crystal & case & theory & remark & atomic spin population (Voronoi partitioning) [electrons] \\
\hline
ferroelectric orthorhombic hafnium oxide & substitutional Sr on the Hf site complexed with substitutional Ta on the Hf site, charge -2, spin 1/2, about C1 symmetry, nucleus: Ta with 7 O at 1.90 to 2.30 Å, part of the defect and with the most spin & r2SCAN on HSE06 geometries & the electron may be partly the host's own & 0.682 \\